Computed values

C₆H₈N₁₀O₁₀ (P-1) was studied in r²SCAN+D3(BJ), where its computed E_gap equals 2.6 eV. Within rev-vdW-DF2, Te₂Se (P6₃mc) (+3% [0001] uniaxial strain) is found to have a computed E_gap of 0.4 eV.